compound	symmetry	system	theory	result
Cu2PSe4	I-42m	I substituting for Se, 1 in 20	HSE06 hybrid DFT	density of states within about 0.4 eV of the Fermi level 0.537 states/eV per atom
Mo2GaC MAX phase	No. 194	vanadium substituting for Mo, 1-in-16 replacement	GGA-PBEsol	density of states within about 0.4 eV of the Fermi level 0.590 states/eV per atom
Ti3C2As	No. 194	Si substituting for C (Si_C), 1-in-16 replacement	v2-sregTM	density of states within about 0.4 eV of the Fermi level 0.426 states/eV per atom
Ca2CuGa3Al4	P-4m2	-	GGA-PBEsol	density of states within about 0.4 eV of the Fermi level 0.275 states/eV per atom
Ni5As	C2/m	Zn substituting for As, 1 in 6	r2SCAN+rVV10	density of states within about 0.4 eV of the Fermi level 1.036 states/eV per atom; spin polarisation near the Fermi level -49.53 %; net spin moment of the cell 12.05 μB; largest spin moment on one atom 0.670 μB
Rh6CuAl5	C2/m	-	MS1	density of states within about 0.4 eV of the Fermi level 0.274 states/eV per atom
PdW15	No. 65	pair arrangement: intermediate	HISS	density of states within about 0.4 eV of the Fermi level 0.341 states/eV per atom
Ti7Bi	No. 139	neutral Ti vacancy defect (Vac_Ti) (next to 2 Bi and 10 Ti), 32-atom supercell	r2SCAN meta-GGA	density of states within about 0.4 eV of the Fermi level 1.233 states/eV per atom
LaIrGe2Si	I4mm	neutral Ir-on-La antisite, 25-atom cell	rev-vdW-DF2	density of states within about 0.4 eV of the Fermi level 0.326 states/eV per atom
WC-type molybdenum mononitride	-	Na substituting for Mo (Na_Mo), 1-in-27 replacement	r2SCAN meta-GGA	density of states within about 0.4 eV of the Fermi level 0.501 states/eV per atom
YIr3	C2/m	-	r2SCAN meta-GGA	density of states within about 0.4 eV of the Fermi level 0.836 states/eV per atom
Ti4As3	I-43d	neutral As interstitial, 28-atom cell	HISS	density of states within about 0.4 eV of the Fermi level 0.472 states/eV per atom